Simulation summary

We ran r2SCAN+SOC on neutral antimony on the gallium site (next to 1 P and 3 Sb) in Ga<sub>3</sub>Al<sub>2</sub>P<sub>2</sub>Sb<sub>3</sub> (R3m) (30-atom cell, chemical potentials of the pure elements) (remark: doubtful: it includes the strain energy of another functional's geometry) and found that its energy of formation is 2.47 eV.
We ran PBEsol on TaV3Mn4Co8 (Pm-3m) and found that its net magnetic moment μ is 1.43 μB per atom.
We ran r²SCAN on Ca<sub>4</sub>BiAsO (Cmcm) and found that its formation energy from the elements is -1.83 eV per atom.
We ran LDA on a (100) slab of Cr<sub>3</sub>NAs (I4/mcm) (slab thickness = 5.3 Å) (remark: doubtful) and found that its density of states N(E) averaged over approximately E<sub>F</sub> ± 0.2 eV is 0.473 states/eV per atom, its electron spin polarization in an energy window around E<sub>F</sub> is 65.55 % and its largest local magnetic moment (spin contribution) is 2.882 μ_B.